{"formula": "Ca2MgMo3O8", "sg": "C2/m", "xc": "r2SCAN+U", "remark": "the magnetic order is undecided", "largest atomic moment [μB]": 1.75, "magnetisation [T]": 0.00, "lead of parallel spins over the best other order [meV per magnetic atom]": -40}